{"formula": "Al₃AuLa₂", "sg": "P6₃/mmc", "xc": "r2SCAN", "real dielectric function ε_1(633 nm)": -2.7, "imaginary dielectric function ε_2(633 nm)": 25}
{"formula": "C₂H₈INS", "sg": "P2₁/c", "xc": "r²SCAN+rVV10", "⟨q_Bader⟩(C) [e]": 0.10, "⟨q_Bader⟩(H) [e]": 0.21, "⟨q_Bader⟩(N) [e]": -1.13, "⟨q_Bader⟩(S) [e]": -0.06, "⟨q_Bader⟩(I) [e]": -0.69}
{"formula": "Br₈Co₂CsY", "sg": "C2/m", "xc": "r²SCAN+U+rVV10", "formation energy relative to the convex hull [meV per atom]": 78, "theoretical density [g cm⁻³]": 3.96}
{"formula": "Mg₃SeTe₂", "sg": "Cc", "xc": "r²SCAN+SOC", "valence-band spin splitting [meV]": 0.00, "spin-orbit-induced spin splitting in the conduction band [meV]": 0.00}
{"formula": "AlAuSn", "sg": "P4/nmm", "xc": "r2SCAN", "CIE L*": 89, "CIELAB a*": 0.00, "yellowness (b*)": 1, "CIELAB chroma": 1}
{"formula": "CsTeF5", "sg": "Pnma", "xc": "HSE06", "theoretical direct band gap [eV]": 6.39, "theoretical energy gap including spin-orbit interaction [eV]": 6.32, "theoretical lowest direct energy gap with spin–orbit effects [eV]": 6.32}
{"formula": "FrLuO₂", "sg": "P6₃/mmc", "xc": "r2SCAN", "avg. Bader vol. (Fr) [Å^3]": 29.7, "avg. Bader vol. (Lu) [Å^3]": 12.7, "avg. Bader vol. (O) [Å^3]": 15.7}
{"formula": "RbBaPO4", "sg": "Pnma", "xc": "r2SCAN", "elastic constant C11 [GPa]": 96.4, "elastic constant C12 [GPa]": 40.5, "elastic constant C13 [GPa]": 36.8, "elastic constant C22 [GPa]": 108, "elastic constant C23 [GPa]": 40.4, "elastic constant C33 [GPa]": 95.8}
{"formula": "Cu₃Rh", "sg": "Cmmm", "xc": "r2SCAN", "⟨q_Bader⟩(Rh) [e]": -0.34, "⟨q_Bader⟩(Cu) [e]": 0.11}
{"formula": "Al₆NiRh₅", "sg": "Immm", "xc": "r2SCAN", "theoretical density [g cm⁻³]": 7.81}
{"formula": "Lu₃O₇Ta", "sg": "P-1", "xc": "r2SCAN", "5d orbital population per Lu atom (occupied states)": 1.2, "lutetium 5d band centre (filled states only, valence band top at zero) [eV]": -2.89, "4f orbital population per Lu atom (occupied states)": 14, "lutetium 4f band centre (filled states only, valence band top at zero) [eV]": -1.92, "5d orbital population per Ta atom (occupied states)": 2.3, "tantalum 5d band centre (filled states only, valence band top at zero) [eV]": -4.28}
{"formula": "AlGaLa₂Pd₄", "sg": "P-3m1", "xc": "r2SCAN", "elastic constant C11 [GPa]": 157, "elastic constant C12 [GPa]": 81.0, "elastic constant C13 [GPa]": 64.1, "elastic constant C33 [GPa]": 109, "elastic constant C44 [GPa]": 26.2, "elastic constant C14 [GPa]": 1.6}
{"formula": "AuRhSnS3", "sg": "Cmcm", "xc": "HSE06", "theoretical energy gap including spin-orbit interaction [eV]": 0.00}
{"formula": "In₃PaTe₆Y₂", "sg": "C2/m", "xc": "r²SCAN+rVV10", "centroid of the occupied Pa 5f PDOS (E_F = 0) [eV]": -0.69, "5s orbital population per Te atom (occupied states)": 1.7, "centroid of the occupied Te 5s PDOS (E_F = 0) [eV]": -11.97, "5p orbital population per Te atom (occupied states)": 4.4, "centroid of the occupied Te 5p PDOS (E_F = 0) [eV]": -3.55}
{"formula": "Sc4CuAg3", "sg": "P4/mmm", "xc": "r2SCAN", "CIE L*": 66, "CIELAB a*": 10, "yellowness (b*)": 0.00, "CIELAB chroma": 10}
{"formula": "Sr2MgTeO6", "sg": "C2/m", "xc": "r2SCAN", "hole eff. mass (b direction) [m_0]": 1.3, "c-axis hole effective mass [m_0]": 1.5, "m_h* (⊥ bc plane) [m_0]": 4.8}
{"formula": "Ca₃SnTe₄", "sg": "Cmmm", "xc": "r²SCAN+rVV10", "heat of formation [eV per atom]": -1.49}
{"formula": "Ag3SnTe2", "sg": "C2/m", "xc": "r²SCAN+rVV10", "N(E_F) [per eV per atom]": 0.066}
{"formula": "Cu₂Zn₃", "sg": "Fdd2", "xc": "r2SCAN", "interband part of Im ε(ω) at a photon energy of 3 eV": 14, "interband part of Im ε(ω) at a photon energy of 5 eV": 4.8}
{"formula": "CoCu₂Pt₈", "sg": "C2/m", "xc": "r2SCAN", "Co 3d PDOS at E_F (states/eV/Co atom)": 0.68, "Pt 5d PDOS at E_F (states/eV/Pt atom)": 0.86, "Cu 3d PDOS at E_F (states/eV/Cu atom)": 0.28}
{"formula": "Ag₂F₅Ni", "sg": "Pbam", "xc": "r²SCAN+U", "magnetization [T]": 0.36, "spin polarization P at the Fermi energy [%]": -100}
{"formula": "AcInO3", "sg": "Pnma", "xc": "HSE06", "theoretical bandgap [eV]": 3.92}
{"formula": "Mg2Pd5ZnB2", "sg": "P4/mbm", "xc": "r2SCAN", "real dielectric function ε_1(633 nm)": -8.6, "imaginary dielectric function ε_2(633 nm)": 10}
{"formula": "AgLa₂ScTe₅", "sg": "Cmc2₁", "xc": "r²SCAN+SOC", "valence-band spin splitting [meV]": 21, "valence-band spin-splitting coefficient α [eV Å]": 0.53, "spin-orbit-induced spin splitting in the conduction band [meV]": 7, "conduction-band spin-splitting coefficient α [eV Å]": 0.13}
{"formula": "Cu₂F₉K₃Tl", "sg": "C2", "xc": "r²SCAN+U", "⟨q_Bader⟩(K) [e]": 0.90, "⟨q_Bader⟩(Tl) [e]": 1.41, "⟨q_Bader⟩(Cu) [e]": 1.41, "⟨q_Bader⟩(F) [e]": -0.77}
{"formula": "Ge₂PtZr₆", "sg": "P-62m", "xc": "r2SCAN", "mean atomic volume [Å³/atom]": 20.4}
{"formula": "BiClO₂Zn", "sg": "P2₁/m", "xc": "r²SCAN+rVV10", "effective mass of electrons [m_0]": 1.00}
{"formula": "C7H8N2O2", "sg": "P-1", "xc": "HSE06", "theoretical direct band gap [eV]": 3.70, "theoretical energy gap including spin-orbit interaction [eV]": 3.33}
{"formula": "CuC₂S₂O₆F₆ (copper(II) trifluoromethanesulfonate)", "sg": "P-1", "xc": "r²SCAN+rVV10", "copper electric field gradient (V_zz) [×10²¹ V/m²]": -21.8, "asymmetry parameter η of the Cu EFG tensor": 0.02, "modulus of the copper nuclear quadrupole coupling e²Qq/h [MHz]": 116, "maximum copper nuclear quadrupole resonance (NQR) frequency [MHz]": 58.0, "carbon electric field gradient (V_zz) [×10²¹ V/m²]": -3.03, "asymmetry parameter η of the C EFG tensor": 0.00}
{"formula": "Rb₂Rh(NO₃)₅·H₂O", "sg": "P-1", "xc": "r2SCAN", "ratio of bulk to shear moduli (K/G)": 1.93, "longitudinal wave velocity [km/s]": 2.98, "transverse wave speed c_T [km/s]": 1.65, "mean sound velocity v_m [km/s]": 1.84, "Debye temp. [K]": 231, "glass limit of κ_lat [W/mK]": 0.62}
{"formula": "C₁₆H₁₆O₄S", "sg": "P-1", "xc": "r²SCAN+rVV10", "avg. Bader vol. (C) [Å^3]": 10.2, "avg. Bader vol. (H) [Å^3]": 6.0, "avg. Bader vol. (O) [Å^3]": 17.3, "avg. Bader vol. (S) [Å^3]": 6.8}
{"formula": "Al₁₀MgRh₂", "sg": "Cmcm", "xc": "r2SCAN", "magnesium electric field gradient (V_zz) [×10²¹ V/m²]": -0.65, "asymmetry parameter η of the Mg EFG tensor": 0.47, "modulus of the magnesium nuclear quadrupole coupling e²Qq/h [MHz]": 3.12, "maximum magnesium nuclear quadrupole resonance (NQR) frequency [MHz]": 0.901, "rhodium electric field gradient (V_zz) [×10²¹ V/m²]": 1.58, "asymmetry parameter η of the Rh EFG tensor": 0.07}